NaLiWO$_{4}$ [Imma], ion: Li, by: vacancy, directions: 1
functional: a learned potential (on structures that it relaxed and DFT didn't)
migration barrier for Li by vacancies, by a learned potential: 0.15 eV

Li$_{2}$Ti$_{3}$S$_{6}$ [R-3], ion: Li, by: vacancy
functional: the learned potential PET-MAD (on structures that it relaxed and DFT didn't)
migration barrier for Li by vacancies, by a learned potential: 0.41 eV
migration barrier for Li by vacancies in all three directions, by a learned potential: 4.35 eV